Calculated properties

the gas-phase reaction Hf(MeCp)2(CH3)2 + SiH3OSiOSiH3 → Hf(Si(CH3)(OSiH3)2)(MeCp)2(CH3) (second reactant: a molecular model of a twofold Si, which is a silylene; surface modeled: silica) was studied in ωB97X-D3(BJ), where its Hirshfeld charge of the hafnium atom in the product equals 0.43 e and its net atomic charge on the product's reaction-site Si from Hirshfeld population analysis equals 0.31 e.